compound & case & functional & remark & result \\
\hline
an isolated pair of neutral Al and La atoms & lowest electronic state found, relative to the separate atoms & scalar-relativistic ωB97M-V & not checked against measurements & interaction energy (0.6 Å apart) 778.6 eV; interaction energy (0.7 Å apart) 469.4 eV; interaction energy (0.8 Å apart) 293.2 eV; interaction energy (0.9 Å apart) 193.9 eV; interaction energy (1 Å apart) 135.0 eV; interaction energy (1.1 Å apart) 96.56 eV \\
isolated system of one neutral chromium atom and one neutral niobium atom & lowest-lying state found, measured from the free-atom dissociation limit & scalar-relativistic PBE0 & not checked against measurements & interaction energy (0.25 Å apart) 10102.4 eV; interaction energy (0.3 Å apart) 6707.6 eV; interaction energy (0.35 Å apart) 4462.6 eV; interaction energy (0.4 Å apart) 3096.4 eV; interaction energy (0.45 Å apart) 2223.8 eV; interaction energy (0.5 Å apart) 1629.6 eV \\
an isolated pair of neutral Sc and Cs atoms & lowest electronic state found, relative to the separate atoms & scalar-relativistic ωB97M-V & not checked against measurements & interaction energy (1.2 Å apart) 89.75 eV; interaction energy (1.3 Å apart) 63.85 eV; interaction energy (1.4 Å apart) 45.68 eV; interaction energy (1.5 Å apart) 32.42 eV; interaction energy (1.6 Å apart) 23.13 eV; interaction energy (1.8 Å apart) 11.73 eV \\
isolated system of one neutral selenium atom and one neutral lanthanum atom & lowest-lying state found, measured from the free-atom dissociation limit & scalar-relativistic PBE0 & not checked against measurements & interaction energy (2.2 Å apart) -4.336 eV \\
isolated system of one neutral oxygen atom and one neutral tellurium atom & lowest-lying state found, measured from the free-atom dissociation limit & scalar-relativistic LDA & not checked against measurements & interaction energy (0.5 Å apart) 839.5 eV; interaction energy (0.6 Å apart) 470.4 eV; interaction energy (0.7 Å apart) 278.3 eV; interaction energy (0.8 Å apart) 172.9 eV; interaction energy (0.9 Å apart) 109.5 eV; interaction energy (1 Å apart) 65.65 eV \\
an isolated pair of neutral S and Co atoms & lowest electronic state found, relative to the separate atoms & scalar-relativistic Hartree-Fock & not checked against measurements & interaction energy (1.8 Å apart) 0.696 eV \\
isolated system of one neutral cesium atom and one neutral mercury atom & lowest-lying state found, measured from the free-atom dissociation limit & scalar-relativistic r2SCAN & not checked against measurements & interaction energy (1.5 Å apart) 48.57 eV; interaction energy (1.6 Å apart) 33.80 eV; interaction energy (1.8 Å apart) 16.93 eV; interaction energy (2 Å apart) 8.862 eV; interaction energy (2.2 Å apart) 4.813 eV; interaction energy (2.4 Å apart) 2.680 eV \\
isolated system of one neutral beryllium atom and one neutral iridium atom & lowest-lying state found, measured from the free-atom dissociation limit & scalar-relativistic MP2 & not checked against measurements & interaction energy (0.45 Å apart) 667.7 eV; interaction energy (0.5 Å apart) 486.0 eV; interaction energy (0.6 Å apart) 271.8 eV \\
isolated system of one neutral technetium atom and one neutral cesium atom & lowest-lying state found, measured from the free-atom dissociation limit & scalar-relativistic PBE0 & not checked against measurements & interaction energy (2.4 Å apart) 0.088 eV; interaction energy (2.6 Å apart) -0.273 eV \\
isolated system of one neutral yttrium atom and one neutral cesium atom & lowest-lying state found, measured from the free-atom dissociation limit & scalar-relativistic PBE0 & not checked against measurements & interaction energy (1.4 Å apart) 67.56 eV; interaction energy (1.5 Å apart) 47.84 eV; interaction energy (1.6 Å apart) 34.13 eV; interaction energy (1.8 Å apart) 17.42 eV; interaction energy (2 Å apart) 8.654 eV; interaction energy (2.2 Å apart) 4.188 eV \\
isolated system of one neutral arsenic atom and one neutral bismuth atom & lowest-lying state found, measured from the free-atom dissociation limit & scalar-relativistic ωB97M-V & not checked against measurements; lacks spin-orbit coupling, which matters here & interaction energy (1.1 Å apart) 150.3 eV; interaction energy (1.2 Å apart) 96.70 eV; interaction energy (1.3 Å apart) 62.72 eV; interaction energy (1.4 Å apart) 40.55 eV; interaction energy (1.5 Å apart) 25.74 eV; interaction energy (1.6 Å apart) 15.72 eV \\
an isolated pair of neutral Na and Ga atoms & lowest electronic state found, relative to the separate atoms & scalar-relativistic LDA & not checked against measurements & interaction energy (1.6 Å apart) 5.109 eV; interaction energy (1.8 Å apart) 2.519 eV; interaction energy (2 Å apart) 0.926 eV; interaction energy (2.2 Å apart) 0.017 eV; interaction energy (2.4 Å apart) -0.459 eV; interaction energy (2.6 Å apart) -0.828 eV \\
isolated system of one neutral argon atom and one neutral selenium atom & lowest-lying state found, measured from the free-atom dissociation limit & scalar-relativistic Hartree-Fock & not checked against measurements & interaction energy (1.8 Å apart) 5.778 eV; interaction energy (2 Å apart) 3.554 eV; interaction energy (2.2 Å apart) 2.633 eV; interaction energy (2.4 Å apart) 1.587 eV; interaction energy (2.6 Å apart) 0.885 eV; interaction energy (2.8 Å apart) 0.488 eV \\
isolated system of one neutral scandium atom and one neutral lutetium atom & lowest-lying state found, measured from the free-atom dissociation limit & scalar-relativistic r2SCAN & not checked against measurements & interaction energy (1.3 Å apart) 34.94 eV; interaction energy (1.4 Å apart) 22.61 eV; interaction energy (1.5 Å apart) 14.55 eV; interaction energy (1.6 Å apart) 9.314 eV; interaction energy (1.8 Å apart) 3.424 eV; interaction energy (2 Å apart) 0.911 eV \\
isolated system of one neutral argon atom and one neutral chromium atom & lowest-lying state found, measured from the free-atom dissociation limit & scalar-relativistic MP2 & not checked against measurements & interaction energy (0.5 Å apart) 878.6 eV; interaction energy (0.6 Å apart) 518.1 eV; interaction energy (0.7 Å apart) 307.6 eV; interaction energy (0.8 Å apart) 180.0 eV; interaction energy (0.9 Å apart) 112.1 eV; interaction energy (1 Å apart) 75.45 eV \\
isolated system of one neutral vanadium atom and one neutral selenium atom & lowest-lying state found, measured from the free-atom dissociation limit & scalar-relativistic LDA & not checked against measurements & interaction energy (0.25 Å apart) 8336.1 eV; interaction energy (0.3 Å apart) 5429.4 eV; interaction energy (0.35 Å apart) 3749.8 eV; interaction energy (0.4 Å apart) 2599.9 eV; interaction energy (0.45 Å apart) 1807.8 eV; interaction energy (0.5 Å apart) 1293.9 eV \\
isolated system of one neutral calcium atom and one neutral arsenic atom & lowest-lying state found, measured from the free-atom dissociation limit & scalar-relativistic Hartree-Fock & not checked against measurements & interaction energy (0.5 Å apart) 1216.1 eV; interaction energy (0.6 Å apart) 671.3 eV; interaction energy (0.7 Å apart) 408.3 eV; interaction energy (0.8 Å apart) 265.8 eV; interaction energy (0.9 Å apart) 178.1 eV; interaction energy (1 Å apart) 119.6 eV \\
isolated system of one neutral niobium atom and one neutral tantalum atom & lowest-lying state found, measured from the free-atom dissociation limit & scalar-relativistic MP2 & not checked against measurements & interaction energy (0.4 Å apart) 6889.9 eV; interaction energy (0.45 Å apart) 4831.3 eV; interaction energy (0.5 Å apart) 3400.3 eV; interaction energy (0.6 Å apart) 1777.5 eV; interaction energy (0.7 Å apart) 1005.9 eV; interaction energy (0.8 Å apart) 590.8 eV \\
an isolated pair of neutral F and Ne atoms & lowest electronic state found, relative to the separate atoms & scalar-relativistic ωB97M-V & not checked against measurements & interaction energy (0.7 Å apart) 74.08 eV; interaction energy (0.8 Å apart) 45.20 eV; interaction energy (0.9 Å apart) 29.91 eV; interaction energy (1 Å apart) 21.66 eV; interaction energy (1.1 Å apart) 15.22 eV; interaction energy (1.2 Å apart) 9.569 eV \\
isolated system of one neutral aluminum atom and one neutral bromine atom & lowest-lying state found, measured from the free-atom dissociation limit & scalar-relativistic MP2 & not checked against measurements & interaction energy (1.1 Å apart) 56.46 eV; interaction energy (1.2 Å apart) 37.56 eV; interaction energy (1.3 Å apart) 24.00 eV; interaction energy (1.4 Å apart) 14.36 eV; interaction energy (1.5 Å apart) 7.651 eV; interaction energy (1.6 Å apart) 3.071 eV \\
isolated system of one neutral gold atom and one neutral mercury atom & lowest-lying state found, measured from the free-atom dissociation limit & scalar-relativistic MP2 & not checked against measurements & interaction energy (0.45 Å apart) 8235.8 eV; interaction energy (0.9 Å apart) 605.1 eV; interaction energy (1 Å apart) 381.4 eV; interaction energy (1.1 Å apart) 246.7 eV; interaction energy (1.3 Å apart) 105.2 eV; interaction energy (1.4 Å apart) 69.06 eV \\
an isolated pair of neutral Cr and Ge atoms & lowest electronic state found, relative to the separate atoms & scalar-relativistic CCSD(T) & not checked against measurements & interaction energy (1.2 Å apart) 40.44 eV; interaction energy (1.3 Å apart) 25.27 eV; interaction energy (1.4 Å apart) 15.74 eV; interaction energy (1.5 Å apart) 9.620 eV; interaction energy (1.6 Å apart) 5.640 eV; interaction energy (1.8 Å apart) 1.378 eV \\
isolated system of one neutral beryllium atom and one neutral tin atom & lowest-lying state found, measured from the free-atom dissociation limit & scalar-relativistic LDA & not checked against measurements & interaction energy (0.125 Å apart) 9138.0 eV; interaction energy (0.15 Å apart) 6659.1 eV; interaction energy (0.2 Å apart) 3952.0 eV; interaction energy (0.25 Å apart) 2509.9 eV; interaction energy (0.3 Å apart) 1655.5 eV; interaction energy (0.35 Å apart) 1134.5 eV \\
isolated system of one neutral argon atom and one neutral technetium atom & lowest-lying state found, measured from the free-atom dissociation limit & scalar-relativistic PBE0 & not checked against measurements & interaction energy (0.6 Å apart) 809.3 eV; interaction energy (0.7 Å apart) 494.3 eV; interaction energy (0.8 Å apart) 305.7 eV; interaction energy (0.9 Å apart) 187.4 eV; interaction energy (1 Å apart) 118.3 eV; interaction energy (1.1 Å apart) 76.75 eV \\